intermetallic TaNi6Sn (P4/mmm), (110) plane strained biaxially by +2% by HISS (remark: without LO-TO splitting) → top zone-centre optical mode 263 1/cm
Mg4S2SeTe (P4mm) by AM05 → V/N 21.0 Å3/atom